First-principles data

1. Cl atom loss from gaseous SbCl$_{3}$(NH$_{3}$) to form SbCl$_{2}$(NH$_{3}$): ωB97M-V//ωB97X-D3(BJ) (remark: not checked against measurements) 0 K bond dissociation energy 3.44 eV
2. bare alpha-Al$_{2}$O$_{3}$ (0001), surface Al atom (bonded to 3 O, and to N of the adsorbate; 0.6 Å above the adsorbate-free surface's top heavy atom; one of 2 alike) beside reacted SiMe2(NMe2)2 (split into C4H12NSi (on Al and O) and C2H6N (on Al)), areal coverage of 0.73 per square nanometer: r²SCAN ΔSCF on r²SCAN+rVV10 geometries (remark: its lab check passed, but had no case like this; its calibration, in a metal, may not carry over; other products may be lower) Al 2p3/2 core-level binding energy (CLBE, from the surface's pre-adsorption vacuum level, aligned to one measured peak) 77.90 eV
3. acid hydrolysis of the Si–Cl bond in SiCl$_{3}$-Cl by aqueous H$_{3}$O⁺, 3 additional explicit water molecules, 1 M etchant, associative pathway, not the lowest path found: DLPNO-CCSD(T)/CBS//B3LYP-D4 plus ωB97M-V/SMD solvation (remark: this method missed its lab check; probably too high, as the hydronium must stay beside the bond) ΔG‡ at 25 °C (maximum rise in G from the reactants or any prior minimum) 95.5 kJ/mol
4. one In atom on free-standing monolayer 1T-HfSe2 with two Se vacancies, one in each face and as close as they can be: r²SCAN+rVV10 (remark: this method missed its lab check; the empty opening is metastable) maximum binding energy over all sites, relative to the free atom (positive = bound) 2.31 eV, energy at the most stable site relative to bulk In 0.33 eV, energy at the most stable site relative to an adatom on the pristine sheet -0.14 eV
5. 3-layer stack of MoSi2N4 in AbBcBbA CaAbAaC AcCbCcA stacking, site order: bottom to top, uppercase = anion: DFT-LDA (remark: not checked against measurements) calculated band gap E$_{g}$ 1.5 eV
6. bare Cu(100), ordered monolayer of the phosphonic acid C8H19O3P (R-PO(OH)2 → RPO3* + H2, R = octyl): rev-vdW-DF2 (remark: not checked against measurements; a small difference, which magnifies errors) ΔE$_{rxn}$ per additional molecule for a coverage change from 3.94 to 4.51 nm⁻² (exothermic if negative) 0.5 eV, ΔE$_{rxn}$ per additional molecule for a coverage change from 4.51 to 5.26 nm⁻² (exothermic if negative) 3.1 eV
7. amorphous SiOCN with 11% H (modelled as Si40O40N18C10H14), reaction Si-O + NH3 → Si-NH2 + H-O of one molecule with one Si-O bond, at one 1.64 Å bond picked as typical, with the attacked Si bonded to 4 O, and the leaving O to 2 Si at an angle of 114° to the bond: PBE0-D3(BJ) on r²SCAN+rVV10 geometries (remark: the glass is a bond-switching model) calculated band gap at Γ of the host cell before the molecule is added 6.67 eV, calculated Γ-point band gap of the supercell in the pre-reaction complex 6.64 eV, calculated Γ-point electronic gap of the cell in the reaction's final state 6.65 eV
8. (0001) face of 4H-SiC with each surface silicon capped by a single hydrogen atom, band of the bend of SiH bonded to three C (8 modes per cell) at the reacting site after the step Si-H* + MoO2Cl2 → Si-MoO2Cl* + HCl, in-plane cell area of 1.0 nm²: r²SCAN+rVV10 (remark: the product may have lower forms; less sure, as it couples to atoms that were held) intensity-weighted mean harmonic frequency 794 1/cm, harmonic band position after H → D exchange 595 1/cm
9. W monomer on monolayer MoSe$_{2}$: r²SCAN+rVV10 d$_{TS}$(ad–Se), shortest, lowest-barrier hop 2.62 Å, z$_{TS}$ − z$_{top}$(clean) for the lowest-barrier hop 2.04 Å, net Bader charge at the saddle point of the lowest-energy hopping path 0.39 e, absolute Hirshfeld spin moment of the adatom at the saddle point of the easiest hop 4.72 μB
10. a free-standing (001) film of 6 cation layers cut from polar orthorhombic (Pca21) ZrO2, polar axis c, with 1 × (3 O replaced by 2 N) on each face per 27 Å² cell, faces named by its polarization as cut: r²SCAN+rVV10 (remark: not checked against measurements; the film left that phase as it relaxed, and what it became depends on the search) effective coordination number (ECoN) of cation layer 1 from the positive polar face 5.0, effective coordination number (ECoN) of cation layer 2 from the positive polar face 6.1, effective coordination number (ECoN) of cation layer 3 from the positive polar face 6.7, effective coordination number (ECoN) of cation layer 4 from the positive polar face 6.7, effective coordination number (ECoN) of cation layer 5 from the positive polar face 6.3, effective coordination number (ECoN) of cation layer 6 from the positive polar face 4.9
11. amorphous phase of In-Ga-Zn-O with 1:1:2 cation stoichiometry, Zn atom (neighbours O at 1.91, 1.98, 2.17 and 2.20 Å; nearest metal In at 2.79 Å; 2.19 Å from the defect) at an O vacancy (charge +1; the missing O was bonded to 1 In and 2 Zn; nearest metals Zn at 1.7 Å, Zn at 2.2 Å, In at 2.2 Å, Zn at 2.8 Å and In at 3.2 Å): HSE06 on r²SCAN geometries (remark: not checked against measurements; a learned potential made the glass; it may ionize in a larger cell; the isotropic part lacks core polarization; this form is never the stable one in HSE06) isotropic HFCC of ⁶⁷Zn 33.9 MHz, ⁶⁷Zn HFC tensor principal value of least magnitude 29.1 MHz, intermediate-magnitude ⁶⁷Zn A-tensor principal component 32.7 MHz, principal ⁶⁷Zn HFCC (largest in magnitude) 39.9 MHz
12. the gas-phase dissociation GaCl3(NH3) → GaCl2(NH3) + Cl: B2GP-PLYP-D3(BJ)//ωB97X-D3(BJ) (remark: not checked against measurements) 0 K bond dissociation energy 4.49 eV